DFT results

compound, system, method, remark, initial-state O 1s core-level binding energy shift relative to the O average in the defect-free film [eV], initial-state chemical shift of the O 1s XPS binding energy from the same atom's defect-free value [eV]
amorphous Ga-Zn oxide (Ga:Zn = 5:1), "O atom (bonded to 3 Ga; 1.75 Å from the defect) at an O vacancy with one H 3.9 Å away (charge +1; as H on metal; the missing O was bonded to 3 Ga; the metals nearest to the vacant site are Ga at 1.8 Å, Ga at 2.1 Å, Ga at 2.4 Å, Ga at 2.9 Å and Ga at 3.2 Å)", r2SCAN, "not checked against measurements; a learned potential made the glass; without the cell's charged background, about 0.2 eV higher per unit of positive charge; with the core hole its sign may differ", 0.31, -0.50